Compound & Space group & Functional & Formation energy [eV per atom] \\
\hline
Nb6WMo5 & Immm & r²SCAN & -0.12 \\